First-principles data

HSE06 hybrid DFT run on Mg2ZnCd2S5 (magnesium zinc cadmium sulfide) [No. 44] (remark: doubtful: it includes the strain energy of another functional's geometry) finished: energy of mixing from Mg2Zn3S5 and Mg2Cd3S5 in the Imm2 structure = 1.945 meV/atom